Computed values

- Ta2Te3 [C2/m], sheet, 2 monolayers: PBEsol work function 4.55 eV
- SnGe6 [R-3m], neutral Ge vacancy (site 5 of 6), 42-atom cell: r2SCAN density of states within about 0.4 eV of the Fermi level 0.164 states/eV per atom
- AgCu2SbSe4 [I-42m], neutral Ag-on-Se antisite, 32-atom supercell: HISS density of states within about 0.4 eV of the Fermi level 0.187 states/eV per atom
- SiTaV [Pnma], (001) surface plane, 11.8-Å-thick slab: r2SCAN+SOC (remark: doubtful: it includes the strain energy of another functional's geometry) surface energy 3.01 J/m2
- AlIn4P2Sb3 [Imm2], (010) surface plane, 4.4-Å-thick slab: PBEsol surface energy 0.45 J/m2
- Cs2H5N [Cm]: r2SCAN calculated band gap 3.29 eV
- GaIn5Sb6 [C2]: r2SCAN+D4 formation energy -0.22 eV/atom
- YTaCo4B4 [P4/mmm], neutral B vacancy (4-fold site), 40-atom cell: r2SCAN density of states within about 0.4 eV of the Fermi level 0.546 states/eV per atom
- WMo2Se3Te3 [Cm], sheet, 2 layers: vdW-DF-cx (remark: doubtful) hole mass (harmonic mean over directions) 0.631 m_e
- Pt2CuGa [I4/mmm], neutral Cu vacancy, 32-atom cell, from the pure elements: PET-MAD-S 1.6 (machine-learned potential) formation energy 0.68 eV
- AsBaCu [I41md], (110) surface plane, 6.2-Å-thick slab: HISS ionization potential 3.63 eV
- Al2HfPd8 [Immm]: r2SCAN density of states within about 0.4 eV of the Fermi level 0.311 states/eV per atom